DFT results

Crystal	Space group	Case	Theory	Remark	Result
Hf3Zr2SSe9	P3m1	Bi substituting for Se (site 1 of 9), 1 in 36	DFT-PBEsol	doubtful: the moment doesn't fit the electron count, so bands are partly filled on this k-mesh	total spin magnetic moment of the cell 0.703 μ_B; maximum local spin moment 0.298 μ_B
AgNbTaS$_4$	-	neutral missing Ta atom (VTa) in a sheet, 28-atom host supercell	DFT-r2SCAN	doubtful	electron work function 5.97 eV
orthorhombic CdPb$_3$S$_4$	Imm2, No. 44	neutral missing S atom (VS) (next to 2 Cd and 3 Pb), vs. pure elements, 24 atoms/cell	DFT-HSE06	doubtful: it includes the strain energy of another functional's geometry	formation energy E$_f$ 2.11 eV
orthorhombic indium orthoarsenate	Cmcm, No. 63	Pb-on-In substitution (PbIn), 1-in-8 replacement	r²SCAN+rVV10	-	theoretical max. energy gap near E$_F$ 1.212 eV; theoretical electronic gap between occupied and empty levels 0.000 eV